Computed values

r²SCAN predicts that Sm-type holmium has an imaginary part of the dielectric constant due to interband transitions at 3 eV of 12 and an imaginary part of the dielectric constant due to interband transitions at 5 eV of 3.7.